At the r²SCAN ΔSCF on r²SCAN+rVV10 geometries level, a surface Hf atom (bonded to 7 O; 1.8 Å below the adsorbate-free surface's top heavy atom) beside intact adsorbed NbCl5 on hydroxylated monoclinic HfO₂(-111) surface (2.3 terminal OH/nm², 2.3 bridging OH/nm²) (coverage 0.76 per nm²) (remark: its lab check passed, but had no case like this; a bond of the surface opens; less sure for a transition metal in a compound) shows a XPS chemical shift of Hf 4f7/2 from the substrate component of 0.17 eV, an initial-state component of the Hf 4f7/2 binding energy shift with respect to the substrate line of 0.09 eV and a final-state contribution to the Hf 4f7/2 core-level shift relative to the substrate peak of 0.08 eV.